{"formula": "clean W(110) surface", "case": "tris(cyclopentadienyl)lanthanum adsorbed, 1.13 nm² cell", "xc": "transition-state theory on r2SCAN+rVV10", "remark": "crowded by its periodic images; the adsorbed molecule has a nearly broken bond", "activation energy for molecular desorption from the Arrhenius equation at 250 °C [eV]": 3.73, "log10 of the pre-exponential factor for molecular desorption in s⁻¹ at 250 °C": 19.5, "decadic logarithm of the molecular desorption rate constant in s⁻¹ at 150 °C": -24.9, "decadic logarithm of the molecular desorption rate constant in s⁻¹ at 250 °C": -16.4, "decadic logarithm of the molecular desorption rate constant in s⁻¹ at 350 °C": -10.6, "decadic logarithm of the molecular desorption rate constant in s⁻¹ at 450 °C": -6.5}
{"formula": "Si2ON2", "sg": "Cmc2_1", "case": "chromium in an interstitial position (Cr_i)", "xc": "DD-RSH-CAM", "remark": "a lower state may be missing; this method missed its lab check on levels", "ZPL position for electron capture by a center of charge +2 [eV]": 4.84, "reorganization energy for electron capture by the q = +2 defect [eV]": 1.54, "average phonon energy for electron capture in charge state +2 [meV]": 67, "lower limit on the Huang–Rhys factor for electron capture by a center of charge +2": 22.9, "classical nonradiative multiphonon (NMP) barrier for electron capture in charge state +2 [eV]": 1.77, "emission maximum assuming radiative electron capture by a center of charge +2 [eV]": 3.30}
{"formula": "GaInZnO4", "sg": "R3m", "case": "scandium atom occupying a gallium lattice site (Sc_Ga), ordered model, neutral, 1e20 defects/cm³", "xc": "PBEsol (partly with r2SCAN force constants) + T-matrix and Boltzmann transport", "remark": "the same calculation in r2SCAN missed its lab check; the real, disordered material conducts heat much less well", "average rate of phonon scattering by defects at 0.5 THz [ns⁻¹]": 0.0020, "average rate of phonon scattering by defects at 1 THz [ns⁻¹]": 0.031, "average rate of phonon scattering by defects at 1.5 THz [ns⁻¹]": 0.16, "average rate of phonon scattering by defects at 2 THz [ns⁻¹]": 0.60, "average rate of phonon scattering by defects at 3 THz [ns⁻¹]": 6.5, "average rate of phonon scattering by defects at 4 THz [ns⁻¹]": 8.4}
{"formula": "beta-Si3N4", "case": "silicon antisite on the nitrogen site (Si_N), charge 0, spin 1/2, on the N site with 3 Si at a mean 1.73 Å, about C3h symmetry", "xc": "DD-PBE0 on HSE06 geometries", "remark": "this charge is never the stable one", "total spin population on the N atoms [electrons]": 0.33, "total spin population on the Si atoms [electrons]": 0.67}
{"formula": "Al", "case": "vacancy-assisted diffusion of substitutional vanadium on aluminum sites, path: the lowest for long-range travel", "xc": "r²SCAN", "remark": "the same calculation in PBEsol missed its lab check", "pressure derivative of the migration barrier, dE_m/dP [Å3]": 4.7, "lowest slope of migration energy vs. tensile biaxial strain in the (111) plane among hop orientations [meV/%]": -48, "strain derivative of the migration barrier for biaxial strain in the (111) plane (tensile positive), maximum over orientations [meV/%]": -16, "min. dE_m/dε over orientations (uniaxial stress ∥ [100], tensile ε > 0) [meV/%]": -79, "maximum strain derivative of the migration barrier over orientations, uniaxial stress along [100] (tensile strain positive) [meV/%]": 26}
{"formula": "hydroxylated α-Al2O3(0001), with 15.3 bridging OH per nm²", "case": "adsorbed product of the step O-H* + O-TiCl3* → (O)2TiCl2* + HCl (earlier: TiCl4 binds at O-H and loses Cl as HCl), coverage 0.73 per nm²", "xc": "r2SCAN on r2SCAN+rVV10 geometries", "remark": "the product may have lower forms", "ΔE_vac (adsorbate-covered minus adsorbate-free surface) [eV]": 1.42}
{"formula": "gas-phase electron-impact dissociative ionization e + PtBr(CO)2 → Pt(CO)2⁺ + Br + 2e", "xc": "B2GP-PLYP-D3(BJ)//ωB97X-D3(BJ)", "remark": "not checked against measurements", "minimum energy thermochemically required for the reaction at 0 K [eV]": 10.68}
{"formula": "an adlayer of OH on Al-terminated Al3Ta(110)", "case": "1.4 nm² cell", "xc": "RPBE//rev-vdW-DF2", "remark": "not checked against measurements; the surface itself rearranges; may be far too high, as forms that rebuild the surface were set aside", "E_f per adsorbate at 12.9 nm⁻² (average, referenced to H2O(g) and H2(g)) [eV]": -1.01}